DFT results

| Compound | Space group | Functional | Result |
|---|---|---|---|
| BaAg2GeTeSe3 | P1 | r2SCAN+rVV10 | B/G 2.39; longitudinal sound velocity 3.02 km s⁻¹; shear-wave speed cs 1.57 km s⁻¹; average acoustic velocity 1.75 km s⁻¹; TD 172 K; minimum lattice thermal conductivity 0.37 W/(m K) |
| C19H24N4O2 | P1 | r2SCAN+rVV10 | me* (DOS) 3.9 m_0; electron effective density of states (Nc) at room temperature 2e+20 cm^-3; energy separation between the two lowest conduction bands 0.17 eV; effective mass (holes) 5.7 m_0; DOS effective mass m*_DOS (holes) 7.1 m_0; effective DOS Nv (T = 300 K) 4.8e+20 cm^-3 |
| Fr2CuF6 | I4/mmm | r2SCAN | volume per atom 21.1 Å³ per atom |
| C7H13BF3N | P21/m | r2SCAN+rVV10 | nearest-neighbour bond length d(C–H) 1.09 Å; nearest-neighbour bond length d(B–F) 1.39 Å; nearest-neighbour bond length d(C–N) 1.50 Å |
| Tl2Hg3Te4 | C2/c | r2SCAN+rVV10 | band center ε_5s − E_VBM of occupied Te states -10.85 eV; n(Te 5p) per atom summed over filled states 4.6; band center ε_5p − E_VBM of occupied Te states -2.06 eV |
| K3Pr2AcSe6 | C2/m | r2SCAN+rVV10 | electron effective mass 0.55 m_0 |
| Tl2La2PaS6 | C2/m | r2SCAN+rVV10 | nearest-neighbour bond length d(Pa–S) 2.74 Å; nearest-neighbour bond length d(La–S) 2.88 Å; nearest-neighbour bond length d(Tl–S) 3.21 Å |
| CoPdSe4 | P2/m | r2SCAN+rVV10 | modulus of elasticity in shear 28.3 GPa; elastic modulus 74.5 GPa; Poisson's coefficient ν 0.32; D_calc 7.09 g/cc; bulk modulus B 59.2 GPa; universal anisotropy index (5G_V/GR + KV/KR − 6) 2.9 |